Simulation summary

V_O + S near the interface of a-SiO2 on a-InGaZnO4 (6.4 Å from interface 1 on the amorphous InGaZnO4 side) was studied in TASK (remark: one site in one model; a metastable level in HSE06; the glass itself may hold the carrier; includes a wider rearrangement of the stack; the same calculation in HSE06 missed its lab check), where its ε(+2/+1) − E_VBM, a-InGaZnO4 equals 1.95 eV.
Within TASK, V_O + S near the interface of a-HfO2 on a-InGaZnO4 (0.0 Å from interface 1 on the amorphous HfO2 side) (remark: one site in one model; the glass itself may hold the carrier; the defect moves or rebonds away from this site; includes a wider rearrangement of the stack; the same calculation in HSE06 missed its lab check) is found to have an ε(+6/+4) − E_VBM, a-InGaZnO4 of 1.60 eV.
Within r²SCAN, substitutional carbon (C_O) with additional hydrogen near the a-Al2O3/a-InGaZnO4 heterointerface (6.3 Å from interface 2 on the amorphous InGaZnO4 side) (remark: one site in one model; a metastable level in HSE06; the glass itself may hold the carrier; includes a wider rearrangement of the stack; its depth differs with its charge; the same calculation in HSE06 missed its lab check) is found to have an ε(+3/+2) − E_VBM, a-InGaZnO4 of 0.92 eV and an ε(+2/+1) − E_VBM, a-InGaZnO4 of 1.06 eV.